MoSi2-type OsAl2, at 300 K by DFT (r2SCAN) => median free path (heat carriers) 67 nm, median speed (heat carriers) 3.4 km/s, median lifetime (heat carriers) 19 ps
pyrochlore Lu2Ru2O7, at 300 K by DFT (r2SCAN) => median free path (heat carriers) 48 nm, median speed (heat carriers) 3.0 km/s, median lifetime (heat carriers) 15 ps